r2SCAN+SOC run on monoclinic zinc diacetate dihydrate in No. 15 finished: valence-band spin-splitting energy = 0.00 meV, linear-in-k valence-band spin-splitting parameter = 0.00 eV Å, conduction-band spin splitting = 0.00 meV, conduction-band spin-splitting constant α = 0.00 eV Å
r2SCAN+rVV10 run on monoclinic C8H16N2O2 in No. 14 finished: hole mass along the a-axis = 2.4 m0
r2SCAN run on orthorhombic Fe3CoRh2 in No. 65 finished: saturation magnetisation μ_0M_s = 2.06 T, spin polarization of the density of states at the Fermi level = -69 %
r2SCAN run on monoclinic Sc3NiGe3 in No. 12 finished: CIE L* = 72, CIELAB a* = 0.00, CIE b* = 1, metric chroma C*_ab = 1
r2SCAN run on tetragonal Ti4NiPd in No. 123 finished: density of electronic states at ε_F = 0.62 per eV per atom
r2SCAN run on orthorhombic VW2 in No. 69 finished: absorption cross section per unit volume of a small sphere in water from 400 to 700 nm = 11 μm²/μm³, absorption cross section per unit volume of a small sphere in water from 700 to 1350 nm = 4.3 μm²/μm³
r2SCAN run on cubic ScTiNiIr in No. 216 finished: absorption cross section per unit volume of a small sphere in water from 400 to 700 nm = 14 μm²/μm³, absorption cross section per unit volume of a small sphere in water from 700 to 1350 nm = 6.0 μm²/μm³
r2SCAN+rVV10 run on orthorhombic BaGdAgPo3 in No. 63 finished: energy above the convex hull = 0.0 meV atom⁻¹, energy of cohesion = 4.06 eV atom⁻¹, ρ = 8.27 g/cc, ΔH_f (incl. SOC) = -1.122 eV atom⁻¹
r2SCAN run on Ca2SnS3 in P-3m1 finished: E_f = -1.74 eV atom⁻¹
r2SCAN run on rhombohedral Hf8C4N in No. 166 finished: 5d-projected electron count per Hf site in the occupied bands = 2.8, normalized first moment of the occupied Hf 5d projected density of states about E_F = -2.86 eV, 2p-projected electron count per C site in the occupied bands = 3.3, normalized first moment of the occupied C 2p projected density of states about E_F = -3.70 eV, 2p-projected electron count per N site in the occupied bands = 4.2, normalized first moment of the occupied N 2p projected density of states about E_F = -4.84 eV
r2SCAN run on orthorhombic ErCoSi in No. 62 finished: incompressibility = 108 GPa
r2SCAN run on orthorhombic ScMgZrIn in No. 47 finished: scandium 3d density of states at the Fermi energy per eV per scandium atom = 0.67, zirconium 4d density of states at the Fermi energy per eV per zirconium atom = 0.76, indium 5s density of states at the Fermi energy per eV per indium atom = 0.004, indium 5p density of states at the Fermi energy per eV per indium atom = 0.23
r2SCAN run on La4MgGa2 in R-3m finished: minimum lanthanum–gallium bond distance d_min = 3.12 angstrom, minimum lanthanum–magnesium bond distance d_min = 3.35 angstrom
r2SCAN+rVV10 run on K2TlCeS4 in P2/m finished: E_f = -1.42 eV atom⁻¹
r2SCAN+rVV10 run on tetragonal C10H6Br4Cl2CoN2 in No. 117 finished: elastic tensor component C11 = 35.6 GPa, elastic tensor component C12 = 9.7 GPa, elastic tensor component C13 = 10.0 GPa, elastic tensor component C33 = 40.6 GPa, elastic tensor component C44 = 7.7 GPa, elastic tensor component C66 = 14.7 GPa
r2SCAN run on Sc4Ni2RhIn in R-3m finished: minimum scandium–rhodium bond distance d_min = 2.65 angstrom, minimum scandium–nickel bond distance d_min = 2.76 angstrom, minimum scandium–indium bond distance d_min = 2.91 angstrom
r2SCAN run on tetragonal Bi2IrO6 in No. 136 finished: bismuth 6s density of states at the Fermi energy per eV per bismuth atom = 0.082, bismuth 6p density of states at the Fermi energy per eV per bismuth atom = 0.041, iridium 5d density of states at the Fermi energy per eV per iridium atom = 0.49, oxygen 2p density of states at the Fermi energy per eV per oxygen atom = 0.13
r2SCAN run on tetragonal Hf2NiZn in No. 123 finished: density of electronic states at ε_F = 0.68 per eV per atom
r2SCAN run on VMnSi in P-62m finished: mean atoms-in-molecules (AIM) charge on V = 0.97 e, mean atoms-in-molecules (AIM) charge on Mn = 0.06 e, mean atoms-in-molecules (AIM) charge on Si = -1.04 e
r2SCAN+U run on cubic CrV2O7 in No. 205 finished: 3d-projected electron count per Cr site in the occupied bands = 3.8, Cr 3d-band center vs. VBM (occupied states) = -3.34 eV, 3d-projected electron count per V site in the occupied bands = 2.9, V 3d-band center vs. VBM (occupied states) = -3.81 eV, 2p-projected electron count per O site in the occupied bands = 4.8, O 2p-band center vs. VBM (occupied states) = -2.88 eV
r2SCAN+rVV10 run on orthorhombic Sr3PtP2 in No. 62 finished: E_f = -1.16 eV atom⁻¹
r2SCAN+U run on rhombohedral FeScIn2O6 in No. 146 finished: shear modulus μ = 77.2 GPa, Young's modulus = 203 GPa, Poisson's ratio σ = 0.32, ρ = 6.00 g/cc, bulk modulus (K) = 182 GPa, universal anisotropic index = 0.14
r2SCAN run on tetragonal LaY4Pd5 in No. 123 finished: 5d-projected electron count per La site in the occupied bands = 2.2, normalized first moment of the occupied La 5d projected density of states about E_F = -2.19 eV, 4f-projected electron count per La site in the occupied bands = 0.2, normalized first moment of the occupied La 4f projected density of states about E_F = -1.99 eV, 4d-projected electron count per Y site in the occupied bands = 2.0, normalized first moment of the occupied Y 4d projected density of states about E_F = -2.47 eV
r2SCAN run on orthorhombic La2YCuS5 in No. 62 finished: hole mass along the a-axis = 1.8 m0, b-axis hole mass m_h,b = 2.2 m0, effective hole mass along the crystallographic c axis = 3.8 m0